Simulation summary

| Formula | Case | Theory | Distance from O to the nearest Zr [Å] |
|---|---|---|---|
| Si-terminated ZrSi<sub>2</sub>(021) with one Zr atom 4.6 Å below the surface replaced by O | axes c < a < b, O relaxes off the site | rev-vdW-DF2 | 2.36 |